{"compound": "Cl-doped amorphous In-Zn-O (one Cl_O, In:Zn = 1:1)", "system": "first shell of the O site before the defect is introduced: Zn at 1.95 Å, In at 2.05 and 2.11 Å", "method": "DD-PBE0", "remark": "a learned potential made the glass; not checked against measurements; one site in one model; includes a lasting rearrangement of the glass", "transition level below conduction band (+1/-1) [eV]": -0.85}
{"compound": "interstitial molecular O2 in amorphous indium gallium oxide (In:Ga = 2:1)", "system": "site: beside a void, species at charge 0: triplet O2, metal bonds: In at 2.46 Å for one O, none for the other O", "method": "HSE06", "remark": "a learned potential made the glass; not checked against measurements, and a related check on crystals missed; one site in one model", "transition level below conduction band (0/-2) [eV]": 1.08, "transition level below conduction band (0/-1) [eV]": 1.38, "transition level below conduction band (-1/-2) [eV]": 0.78}
{"compound": "N_O in a-InGaZnO4 (cooling rate 270 K/ps)", "system": "first shell of the O site before the defect is introduced: Ga at 1.82 Å, In at 2.14 and 2.32 Å", "method": "DD-PBE0", "remark": "a learned potential made the glass; not checked against measurements, and a related check on crystals missed; a single hole may be bound too weakly; one site in one model", "transition level below conduction band (+1/0) [eV]": 0.66, "transition level below conduction band (0/-1) [eV]": 1.36, "transition level above valence band (+1/0) [eV]": 2.76, "transition level above valence band (0/-1) [eV]": 2.06}
{"compound": "peroxide defect (q = +2) formed by hole self-trapping in amorphous In-Ga oxide with In:Ga = 1:2", "system": "localized within a few Å of an O site at the valence band maximum, originally coordinated by three Ga at 1.84, 1.87 and 1.89 Å", "method": "r2SCAN", "remark": "a learned potential made the glass; not checked against measurements, and a related check on crystals missed; a single hole may be bound too weakly; one site in one model", "transition level below conduction band (+2/+1) [eV]": 1.63, "transition level above valence band (+2/+1) [eV]": 0.35}